DFT results

The reaction N-H* + MoCl5 → N-MoCl4* + HCl on (101) surface of α-cristobalite SiO2 at a coverage of 4.9 NH2 nm⁻² (1.63 nm² of surface per supercell) was studied in rev-vdW-DF2//r2SCAN+rVV10 (remark: r2SCAN+rVV10 missed its lab check on barriers; the slab has a lower form; the surface is metastable, as it has a lower form), where its activation barrier relative to the adsorbed state equals 0.52 eV and its saddle-point energy relative to the isolated reactants equals -0.90 eV.